DFT results

Crystal, Space group, Method, Result
Ga6IrSr2, "P-3m1, No. 164", r2SCAN, mean Bader basin volume (Sr) 18.1 Å³; mean Bader basin volume (Ir) 26.1 Å³; mean Bader basin volume (Ga) 19.9 Å³
Sc3SnO, P4/mbm, r2SCAN, mean Bader basin volume (Sc) 12.5 Å³; mean Bader basin volume (Sn) 38.4 Å³; mean Bader basin volume (O) 12.6 Å³